Q: What does r2SCAN+D3(BJ) give for KNa2SbS4 (#121) (remark: doubtful: it includes the strain energy of another functional's geometry)?
A: The E_mix (ref. Na3SbS4 and K3SbS4, both I-43m) is -5.747 meV per atom.